| Compound | Symmetry | Functional | Distance to the next valence band of its spin [eV] |
|---|---|---|---|
| KAg5Cl8 | P-1, #2 | r²SCAN+rVV10 | 0.10 |